Computed values

A Bi dopant on a Te site (BiTe) (4-fold site) in SrTe$_3$ in P$\bar{4}$2$_1$m (1 of 24 replaced) was studied in HSE06, where its calculated largest energy gap near the Fermi level equals 0.837 eV and its calculated energy gap between occupied and unoccupied states equals 0.000 eV.

A (100) film of TaIr2Ga (about 8 Å thick ({110} on the underlying tetragonal axes)) was studied in LDA, where its calculated band gap E$_g$ equals 0.00 eV.

The (11$\bar{2}$0) surface of SnGeSeTe in R3m (film thickness 8.4 Å) was studied in HSE06@PBE, where its CBM depth below vacuum equals 3.86 eV.

1T-VS$_2$ was studied in PBEsol+DMFT, where its highest long-lived on-site d-electron moment in the paramagnetic (PM) phase equals 0.456 μ_B and its maximum instantaneous local moment of a d shell equals 1.837 μ_B.

Within SOGGA, Zr$_5$Te$_6$ in P$\bar{3}$m1 is found to have a density of electronic states g(E) within roughly 0.4 eV on either side of the Fermi level of 0.573 states/eV per atom.

Within LDA, the (100) surface of V$_4$NiGa in Cmmm (film thickness 9.8 Å) (remark: doubtful: it includes the strain energy of another functional's geometry) is found to have a surface formation energy of 2.71 J m⁻².

Fe$_3$Co$_3$Pt$_2$ in Fmmm was studied in HSE06 (remark: doubtful: it relaxed to a cell whose proportions differ from the given one's by over 8%), where its cell volume per atom equals 13.3 Å3/atom.

VPd$_2$NiGe$_2$ in P2$_1$/m was studied in r²SCAN, where its lattice constant a equals 6.870 Å, its b lattice parameter equals 3.437 Å, its unit-cell parameter c equals 7.864 Å, its density ρ equals 9.194 g/cm³, its mean nearest-neighbor separation equals 2.469 Å and its lattice angle β of the conventional cell equals 114.5 °.